Simulation summary

When a slab model of the tetragonal HfO2 (101) surface (P42/nmc, free-standing, 5 cation layers) (top and bottom surfaces each with 1 × (3 O removed, 2 N put in their place) per 45 Å² in-plane cell, indices in the 3.6 × 3.6 × 5.2 Å basis) is calculated with r2SCAN+rVV10 (remark: not checked against measurements; it may have no barrier to the lower form; only metastable), the in-plane surface stress τ in the direction of the 7.13 Å cell vector (positive in tension) is 7.43 N/m, the in-plane surface stress normal to the 7.13 Å lattice vector (positive = tensile) is 2.13 N/m and the magnitude of the shear component of the surface stress along the 7.13 Å axis is 0.53 N/m.